Calculated properties

MgV2O6 (space group C2/m) by DFT (PBEsol) => lowest optical-branch frequency at the BZ center (negative for an imaginary mode) 94.58 cm⁻¹
Al5N3P2 (space group R3m) by DFT (PBEsol) => lowest optical-branch frequency at the BZ center (negative for an imaginary mode) 58.28 cm⁻¹